compound & space group & theory & result \\
\hline
Ba6Au3IBr2 & C2/m & r2SCAN+rVV10 & first-neighbor distance r(Ba–Au) 3.20 Å; first-neighbor distance r(Ba–Br) 3.53 Å; first-neighbor distance r(Ba–I) 3.61 Å \\
FrLiAm2O4 & Cmcm & r2SCAN & first-neighbor distance r(Li–O) 1.98 Å; first-neighbor distance r(Am–O) 2.30 Å; first-neighbor distance r(Fr–O) 3.21 Å \\
C9H14Cl4 & P-1 & r2SCAN+rVV10 & first-neighbor distance r(C–H) 1.09 Å; d$_{NN}$(C–C) 1.51 Å; first-neighbor distance r(C–Cl) 1.79 Å \\
triclinic hafnium pyrophosphate & P$\bar{1}$ & r2SCAN & first-neighbor distance r(P–O) 1.51 Å; first-neighbor distance r(Hf–O) 2.05 Å \\
tetragonal nickel aluminum arsenide (Ni$_{12}$AlAs$_3$) & P4/mmm & r2SCAN & first-neighbor distance r(Ni–As) 2.46 Å; d$_{NN}$(Ni–Ni) 2.49 Å; first-neighbor distance r(Ni–Al) 2.50 Å \\
monoclinic barium neptunium tantalum oxide (Ba$_2$NpTaO$_6$) & C2/m & r2SCAN+U & first-neighbor distance r(Ta–O) 2.00 Å; first-neighbor distance r(Np–O) 2.35 Å; first-neighbor distance r(Ba–O) 2.74 Å \\
tetragonal strontium bismuth nitride (Sr$_4$Bi$_2$N) & I4/mmm & r2SCAN+rVV10 & first-neighbor distance r(Sr–N) 2.55 Å; first-neighbor distance r(Sr–Bi) 3.42 Å \\
rhombohedral Ca7 Cl12 S1 & R$\bar{3}$ & r2SCAN+rVV10 & first-neighbor distance r(Ca–Cl) 2.71 Å; first-neighbor distance r(Ca–S) 2.87 Å \\
Ca2MnGaO5 & Pnma & r2SCAN+U & first-neighbor distance r(Ga–O) 1.82 Å; first-neighbor distance r(Mn–O) 1.92 Å; first-neighbor distance r(Ca–O) 2.30 Å \\
monoclinic sodium lead chloride (Na$_2$Pb$_3$Cl$_8$) & C2/m & r2SCAN+rVV10 & first-neighbor distance r(Na–Cl) 2.73 Å; first-neighbor distance r(Pb–Cl) 2.80 Å \\
monoclinic molybdenum cobalt silicide (MoCoSi) & P2$_1$/m & r2SCAN & first-neighbor distance r(Co–Si) 2.25 Å; first-neighbor distance r(Mo–Si) 2.45 Å \\
hexagonal ZrAgZn intermetallic & P$\bar{6}$m2 & r2SCAN & first-neighbor distance r(Ag–Zn) 2.66 Å; d$_{NN}$(Zr–Zr) 2.89 Å \\
monoclinic cobalt iridium arsenide (CoIrAs$_6$) & C2/m & r2SCAN & first-neighbor distance r(Co–As) 2.34 Å; first-neighbor distance r(Ir–As) 2.43 Å \\
PtAgAu3 & C2/c & r2SCAN & first-neighbor distance r(Pt–Au) 2.83 Å; first-neighbor distance r(Ag–Au) 2.84 Å \\
Y2Pt3InSi4 & P-4m2 & r2SCAN & first-neighbor distance r(Pt–Si) 2.35 Å; first-neighbor distance r(In–Si) 2.62 Å; first-neighbor distance r(Y–Si) 3.14 Å \\
tetragonal CaSc$_4$Ir$_5$ intermetallic & P4/mmm & r2SCAN & first-neighbor distance r(Sc–Ir) 2.70 Å; first-neighbor distance r(Ca–Ir) 3.00 Å \\
AgMnI4 & I-4 & r2SCAN+U+rVV10 & first-neighbor distance r(Mn–I) 2.68 Å; first-neighbor distance r(Ag–I) 2.78 Å \\
monoclinic cerium aluminum plutonium oxide (CeAl$_2$PuO$_6$) & C2 & r2SCAN+U & first-neighbor distance r(Al–O) 1.89 Å; first-neighbor distance r(Pu–O) 2.47 Å; first-neighbor distance r(Ce–O) 2.48 Å \\
rhombohedral C2 Cs2 O6 Sr1 & R$\bar{3}$m & r2SCAN & first-neighbor distance r(C–O) 1.29 Å; first-neighbor distance r(Sr–O) 2.49 Å; first-neighbor distance r(Cs–O) 3.07 Å \\
orthorhombic MgIrPdZn intermetallic & Pmmm & r2SCAN & first-neighbor distance r(Ir–Zn) 2.63 Å; first-neighbor distance r(Mg–Pd) 2.63 Å \\
trigonal thorium plutonium selenide (Th$_2$PuSe$_3$) & P$\bar{3}$m1 & r2SCAN+rVV10 & first-neighbor distance r(Pu–Se) 2.93 Å; first-neighbor distance r(Th–Se) 2.95 Å \\
trigonal potassium lithium ruthenium fluoride (KLiRuF$_6$) & P312 & r2SCAN & first-neighbor distance r(Ru–F) 1.93 Å; first-neighbor distance r(Li–F) 2.03 Å; first-neighbor distance r(K–F) 2.64 Å \\
hexagonal strontium palladium gold arsenide (Sr$_2$PdAuAs$_2$) & P$\bar{6}$m2 & r2SCAN & first-neighbor distance r(Au–As) 2.53 Å; first-neighbor distance r(Pd–As) 2.53 Å; first-neighbor distance r(Sr–Pd) 3.30 Å \\
monoclinic Hf$_3$Au$_2$Al$_4$ intermetallic & C2/m & r2SCAN & first-neighbor distance r(Au–Al) 2.53 Å; first-neighbor distance r(Hf–Al) 2.91 Å \\